Simulation summary

| formula | symmetry | method | remark | energy relative to the Cmce structure [meV/atom] |
|---|---|---|---|---|
| cobalt disilicide (CoSi2) | I4/mmm | r²SCAN | doubtful: it includes the strain energy of another functional's geometry | 368.9 |
| gallium (Ga) | Cmcm | GGA-PBEsol | doubtful | -6.49 |
| gray As | R-3m | r2SCAN+D3(BJ) | doubtful: it includes the strain energy of another functional's geometry | -17.65 |
| bismuth (Bi) | Im-3m | PW91 | doubtful: it includes the strain energy of another functional's geometry | 55.61 |
| tin monoxide (SnO) | Pmn21 | r²SCAN | doubtful: it includes the strain energy of another functional's geometry | -67.40 |